Simulation summary

crystal  space group  theory  net spin moment [Bohr magnetons per atom]
Ga2Mg2SrN4  C2/m, #12  HSE  0.00